First-principles data

DFT-r2SCAN gives hexagonal close-packed Ti a density of electronic states g(E) within roughly 0.2 eV on either side of the Fermi level of 0.902 states/eV per atom and an average Fermi velocity of 3.161 10⁵ m/s.
DFT (LDA) gives In2AuGaP4 in Pmm2 a density of electronic states g(E) within roughly 0.2 eV on either side of the Fermi level of 0.366 states/eV per atom.